Computed values

compound; system; theory; result
reactant complex of the gas-phase protolysis MoH2Cp2 + HCOOH → MoH2(HCOO)Cp + CpH; in the singlet electronic state; ωB97X-D3(BJ); "entropy relative to the separated reactants at 298 K and 1 bar -151.0 J/(mol K); q_Hirshfeld (first reactant fragment) 0.08 e"
an intermediate of the gas-phase ligand exchange TaF5 + Al(N(CH3)2)3 → Ta(N(CH3)2)F4 + Al(N(CH3)2)2F; singlet, with both the old and the new bonds; ωB97X-D3(BJ); "entropy relative to the separated reactants at 298 K and 1 bar -182.0 J/(mol K); q_Hirshfeld (first reactant fragment) -0.07 e"
intermediate in the gas-phase ligand metathesis TiCl4 + Al(C2H5)3 → Ti(C2H5)Cl3 + Al(C2H5)2Cl; singlet, both breaking and forming bonds present; ωB97X-D3(BJ); "entropy relative to the separated reactants at 298 K and 1 bar -196.8 J/(mol K); bond length d_Ti–Al of the additional bond between the two reacting species 2.61 Å; Ti-Al MBO (additional reactant–reactant bond) 0.23; bond length d_Ti–C of the additional bond between the two reacting species 2.47 Å; Ti-C MBO (additional reactant–reactant bond) 0.46; q_Hirshfeld (first reactant fragment) -0.17 e"